Calculated properties

aqueous cleavage of the Si-C bond of Si(OH)3-CH2SiH3 (a cluster model of SiC or SiCO) by water (helped by NH3), extra explicit waters: 3, etchant: 1 M, mechanism: associative; LC-ωPBE-D3(BJ)/SMD//B3LYP-D4 (remark: this method missed its lab check); effective activation Gibbs energy at 25 °C (maximum rise above the lowest preceding minimum, reactants included) 147.2 kJ mol⁻¹; decadic logarithm of the Eyring–Polanyi rate per bond in s⁻¹ at 25 °C with etchant at 1 mol dm⁻³ -13.0
aqueous-phase reaction of HF with the cyclic silicon nitride cluster Si(OH)2NH(SiH2NH)2 that breaks the Si–N bond of Si(OH)2-NH, extra explicit waters: 3, etchant: 1 M, mechanism: associative; PBE0-D3(BJ)/SMD//B3LYP-D4 (remark: this method missed its lab check; ωB97M-V's Si-N barriers are far below those from measured etch rates); effective activation Gibbs energy at 25 °C (maximum rise above the lowest preceding minimum, reactants included) 44.6 kJ mol⁻¹; decadic logarithm of the Eyring–Polanyi rate per bond in s⁻¹ at 25 °C with etchant at 1 mol dm⁻³ 5.0